Task: estimate the RPBE//r²SCAN+rVV10 result for the etch step *MoI + *I → MoI2(g) (the Mo is an adatom, and takes I from the terrace) on Mo(110) with a terrace I coverage of 3.6 nm⁻² (1.12 nm^2 surface supercell) (remark: not checked against measurements; other bonds change too; the open-shell product is less sure).
Answer: net reaction energy after product desorption 4.40 eV, E_des of the gaseous product 4.38 eV and product desorption energy from the most stable adsorption geometry found 4.63 eV

Q: What does rev-vdW-DF2//r²SCAN+rVV10 give for the reaction [C2H3O2]* + Ru(PhEt)(Et-chd) → [C2H3O2]Ru(PhEt)* + Et-chd (Ru(PhEt)(Et-chd) = (1-ethyl-1,4-cyclohexadiene)(ethylbenzene)ruthenium) at a full inhibitor layer of acetic acid (bound by AcOH → C2H3O2* + ½ H2; 7.6 per nm²) on bare (0001) face of ruthenium (simulation cell cross-section 1.57 nm²) (remark: not checked against measurements)?
A: The reaction energy from the separated reactants to the separated products is 2.20 eV.